When interstitial O in hexagonal La2O3 (space group P-3m1) (charge +1, spin 1/2, about Ci symmetry, nucleus: La with 7 O at 2.37 to 2.75 Å, 4.11 Å from the atom with the most spin, mean of 2 alike) is calculated with HSE06 (remark: this charge is never the stable one; the isotropic part lacks core polarization), the ¹³⁹La isotropic hyperfine coupling constant is 1.13 MHz and the anisotropic ¹³⁹La hyperfine coupling constant b (A∥ = a + 2b) is 0.47 MHz.
When half-Heusler MgNiSb (space group F-43m) (monocrystalline, zero surface specularity, mean over crystallographic orientations) is calculated with RPBE + a Boltzmann size-effect model (remark: not checked against measurements; its bulk resistivity comes from a calculation that missed its lab check), the line resistivity at 295 K (5 nm CD, aspect ratio 1) is 31.0 micro-ohm cm, the line resistivity at 295 K (10 nm CD, aspect ratio 1) is 20.3 micro-ohm cm, the line resistivity at 295 K (20 nm CD, aspect ratio 1) is 14.9 micro-ohm cm and the line resistivity at 295 K (50 nm CD, aspect ratio 1) is 11.7 micro-ohm cm.
We ran transition-state theory on ωB97M-V//r2SCAN+rVV10 on the reaction SiHCl3(g) → SiHCl2* + Cl* (dissociative adsorption) at the two atoms of one dimer (bare Si and bare Si) on H-passivated Si0.75Ge0.25(001)-2×1, except at the reaction site, pseudomorphic to Si with −1.0% in-plane strain (2.36 nm² simulation cell) (remark: r2SCAN+rVV10 missed its lab check on barriers; one random arrangement of the alloy) and found that its log10 of the rate constant in s⁻¹ from the adsorbed state at 800 °C is 10.8 and its log10 of the rate constant in s⁻¹ from the adsorbed state at 1000 °C is 11.0.
When a Zn atom (bonded to 5 O; 3.73 Å from the defect) at an O vacancy holding two H (charge +2; as one H on metal and a hydroxyl; the missing O was bonded to 2 Ga and 1 Zn; nearest metals Ga at 1.8 Å, Ga at 1.9 Å, Zn at 2.5 Å, Zn at 3.9 Å and Ga at 3.9 Å) in amorphous form of InGaZnO4 is calculated with HSE06 on r2SCAN geometries (remark: such values missed their lab check; a learned potential made the glass; the sign means little, as η is near 1), the ⁶⁷Zn quadrupolar coupling constant C_Q is -29.4 MHz.
We ran rev-vdW-DF2 on P2 adsorbed on Ru(0001) (remark: a pose with a barely broken bond is lower; some starts fell apart, so it may be short-lived) and found that its Bader charge on the adsorbate (net) is -0.19 e, its change in work function due to adsorption of one adsorbate per 1.02 nm² is -0.04 eV and its maximum harmonic vibrational wavenumber of the adsorbate is 377 1/cm.
We ran CCSD(T)//ωB97X-D3(BJ) on the gas-phase dissociative electron attachment e⁻ + GeH2(NMe3) → GeH(NMe3) + H⁻ (remark: not checked against measurements) and found that its reaction threshold energy from thermochemistry at 0 K is 2.33 eV.
When an N atom (in C2H6N; bonded to 2 C, and to 2 Mo of the surface) of the adsorbed product of the step SiMe3(NMe2) → SiMe3* + NMe2* on Mo(110)-(2×1) with 0.5 ML of O in threefold hollow sites (surface coverage 0.89 nm⁻²) is calculated with PBEsol ΔSCF on r2SCAN+rVV10 geometries (remark: not checked against measurements; the product may have lower forms), the N 1s BE shift from N attached to 2 C and one Si in TMSDMA vapor, after addition of the adsorbate-free substrate's work function is -0.29 eV.
When perovskite SrTiO3 ((001) film clamped to the lattice of SrNbO3, space group Ima2, pseudocubic axes a ≤ b, single domain at 0 K and fixed strain) is calculated with r2SCAN+rVV10 with PBEsol's Born charges and ε∞ (remark: this method missed its lab check; the cell is polar, so this may be a frozen ferroelectric's response; omits the quantum motion that keeps real SrTiO3 non-polar), the effective out-of-plane k value over ±1 MV/cm is 60.5, the out-of-plane induced polarization at 1 MV/cm is 5.27 μC/cm2 and the capacitive energy density at 1 MV/cm (E ⊥ film plane) is 2.61 J/cm³.
We ran r2SCAN+rVV10 on SiH2(NMe2)2 adsorbed on Ir(111), with a quarter layer of O in fcc hollows (2×2) (associative (non-dissociative) adsorption at 0.98 nm⁻²) (remark: not checked against measurements; at best metastable, as a reacted form is lower in r2SCAN+rVV10) and found that its E_ads (negative for stable adsorption) is -1.83 eV.
When a self-supporting film (orientation (100), thickness 0.71 nm) of cobalt monoaluminide (space group Pm-3m) (5 atomic layers, Al-terminated on both sides, T = 300 K, transport along [011]) is calculated with RPBE on rescaled PBEsol geometries (remark: not checked against measurements), the ballistic electrical conductance per unit transverse length is 7.30 G₀/nm, the area-specific ballistic conductance G_bal/A is 0.787 ×10¹⁵ S/m², the ballistic conductance per unit area relative to bulk is 1.88, the conductivity relative to bulk at the same constant relaxation time is 2.01 and the percentage of ballistic conductance carried by majority-spin electrons is 84 %.
When HfBr4 on mono-Cl-terminated Si(100)-(2×1), both dimer atoms carrying one Cl each (associative (non-dissociative) adsorption at 0.85 nm⁻²) is calculated with r2SCAN+rVV10 (remark: at best metastable, as a reacted form is lower in r2SCAN+rVV10), the Bader charge on the adsorbate (net, positive for electron loss) is 0.02 e and the shift in the local vacuum level above the surface upon adsorption is 0.08 eV.
When an O atom (in C4MoO4; bonded to C; O-C 1.17 Å) of reacted Mo(CO)6 (split into C4MoO4 (on Rh) and 2 × CO (on Rh)) on Rh(111) (clean surface) (surface coverage 1.01 nm⁻²) is calculated with r2SCAN ΔSCF on r2SCAN+rVV10 geometries (remark: not checked against measurements; other products may be lower), the O 1s XPS chemical shift (work function of the adsorbate-free surface added) from O bound to C in gas-phase molybdenum hexacarbonyl is -3.69 eV, the initial-state part of the O 1s shift (relative to O bonded to C in gaseous hexacarbonylmolybdenum, after adding the adsorbate-free surface's work function) is -1.04 eV and the final-state (screening) part of the O 1s shift (relative to O bonded to C in gaseous hexacarbonylmolybdenum, after adding the adsorbate-free surface's work function) is -2.65 eV.
When a surface Al atom (bonded to 2 F and 3 O; 1.6 Å below the adsorbate-free surface's top heavy atom; one of 2 alike) beside reacted BCl3 (split into BCl2 (on O) and Cl (on Al)) on Al2O3 (amorphous, 7.2 surface F per nm²) (surface coverage 0.90 nm⁻²) is calculated with HSE06 ΔSCF on r2SCAN+rVV10 geometries (remark: its lab check passed, but had no case like this; one small patch, and a learned potential made the glass; the surface is metastable, as it has a lower form; other products may be lower), the Al 2p3/2 chemical shift referenced to the substrate's own Al 2p3/2 line is 0.78 eV.
We ran r2SCAN+rVV10//rev-vdW-DF2 on the sublimation Ga2(C7H17N2O)2(Me)4(s) → Ga2(C7H17N2O)2(Me)4(g) (C7H17N2O has SMILES CN(C)CC([O-])CN(C)C) (molecular crystal, space group P-1, 1 formula unit per primitive cell, hypothetical packing copied from the In analogue, an ordered model of a disordered crystal) (remark: the same calculation in rev-vdW-DF2 missed its lab check on differences between like compounds) and found that its static-lattice sublimation energy is 149.3 kJ/mol and its ΔH_subl at 298 K (est., static energy less 2RT) is 144.4 kJ/mol.
When solid Mo(C5H5)(CO)3H (molecular crystal, space group P21/c, 4 formula units per primitive cell) is calculated with rev-vdW-DF2 (remark: this method missed its lab check on differences between like compounds), the zero-point energy change on sublimation is -2.9 kJ/mol.
When P incorporated in place of trivalent Si (bonded to three C) near the interface between SiO2 and basal-plane 4H-SiC (Si-face (0001) 4H-SiC under study at interface 1 with SiO2, defect depth 0.8 Å in the 4H-SiC) is calculated with HSE06 (remark: one site in one model), the total spin moment in charge state +1 is 1 μ_B, the d_min of the P atom (bond to C, q = +1) is 1.804 Å, the Q(P) from IAO analysis, charge state +1 is 0.97 e and the max. Hirshfeld spin per atom (P, q = +1) is 0.51 μ_B.
We ran r2SCAN ΔSCF on the O atom (of those within 4 Å) whose 1s level changes most at an O vacancy holding one H (charge -1; with two electrons trapped on metals) in amorphous In-Zn oxide (In:Zn = 1:1) (remark: not checked against measurements; a learned potential made the glass; without the cell's charged background, about 0.2 eV higher per unit of positive charge; most sites may ionize in a larger cell; some sites aren't minima in HSE06; most sites are probably less stable than at charge +1) and found that its O 1s core-level shift (CLS) averaged over 5 sites and referenced to the mean O binding energy in the defect-free film is -0.40 eV, its O 1s BE shift vs. the defect-free film's O mean (lowest of 5 sites) is -1.43 eV and its O 1s core-level binding energy shift relative to the O average in the defect-free film (maximum over 5 sites) is 0.16 eV.
We ran LAK on r2SCAN geometries on a Zn atom (neighbours O at 1.97, 2.00, 2.04 and 2.05 Å; H at 2.11 Å; nearest metal Zn at 2.85 Å; 2.11 Å from the defect) at interstitial H (charge 0; as H on metal; nearest metals Zn at 1.6 Å, Zn at 2.1 Å, Zn at 2.8 Å, Zn at 3.2 Å and In at 3.3 Å) in a-In–Ga–Zn–O with cation ratio In:Ga:Zn = 1:1:2 (remark: a learned potential made the glass; the structure isn't a minimum in HSE06; the isotropic part lacks core polarization; this form is never the stable one in HSE06) and found that its isotropic HFCC of ⁶⁷Zn is -22.2 MHz, its smallest-magnitude ⁶⁷Zn A-tensor principal component is -19.3 MHz, its ⁶⁷Zn hyperfine coupling A_yy (intermediate-magnitude principal value) is -20.4 MHz and its largest-magnitude principal value of the ⁶⁷Zn hyperfine tensor is -26.8 MHz.
When polar orthorhombic (Pca21) ZrO2 with Yb on 6.25% of the cation sites and compensating vacancies on 1.56% of the O sites (zero stress, one Zr30Yb2O63 special quasirandom structure (SQS)) is calculated with PBEsol, the mean static relative permittivity at constant strain is 26.3, the ε_11^S (static, a = long axis) is 22.3, the static dielectric tensor component ε_22 at constant strain is 28.1 and the clamped static relative permittivity along the polar axis c is 28.4.
We ran r2SCAN+rVV10 with PBEsol's Born charges and ε∞ on Ba3Hf2O7 in the Ruddlesden-Popper structure (coherent (001) film at 0% biaxial strain, one I4/mmm domain, ideal R-P cell axes chosen so that a ≤ b, 0 K, strain held constant) (remark: not checked against measurements) and found that its effective out-of-plane k value over ±1 MV/cm is 20.7, its out-of-plane induced polarization at 1 MV/cm is 1.75 μC/cm2 and its capacitive energy density at 1 MV/cm (E ⊥ film plane) is 0.87 J/cm³.
When the gas-phase ion-pair formation e⁻ + BH2(PH3) → BH(PH3)⁺ + H⁻ + e⁻ is calculated with PBE0-D3(BJ)//ωB97X-D3(BJ) (remark: not checked against measurements), the reaction threshold energy from thermochemistry at 0 K is 10.62 eV.
We ran rev-vdW-DF2 on pyridine adsorbed on the clean Pd(111) surface (associative (non-dissociative) adsorption at 0.95 nm⁻²) (remark: the same calculation in r2SCAN+rVV10 missed its lab check) and found that its E_ads (negative for stable adsorption) is -1.87 eV.
We ran HSE06 on r2SCAN geometries on a Zn atom (bonded to 4 O; 3.41 Å from the defect) at an O vacancy holding one H (charge -1; as H on metal; the missing O was bonded to 2 In and 1 Ga; nearest metals Ga at 1.8 Å, In at 2.2 Å, In at 2.4 Å, Ga at 3.4 Å and Zn at 3.5 Å) in a-In–Ga–Zn–O with cation ratio In:Ga:Zn = 3:1:2 (remark: such values missed their lab check; a learned potential made the glass; it may ionize in a larger cell; metals trap two of the electrons, and in HSE06 such forms are almost never as stable as charge +1) and found that its ⁶⁷Zn quadrupolar coupling constant C_Q is 15.1 MHz.
When the nitrogen–nitrogen complex (N_O–N_O) in monoclinic zirconium oxide (charge +3, at a 3-fold site of O, C1 symmetry, local vibrational mode: the only one, mainly a stretch of N-N) is calculated with r²SCAN, the mode kinetic energy fraction on one of the two defect N atoms is 0.50 and the mode kinetic energy fraction on the second of the defect's two N atoms is 0.50.